Simulation summary

crystal & space group & method & a [Å] & lattice constant c [Å] \\
\hline
tetragonal Y$_{2}$ZnSb$_{4}$ & No. 115 & r2SCAN & 4.283 & 10.07 \\
hexagonal CeAgPb & No. 186 & PBEsol & 4.849 & 7.410 \\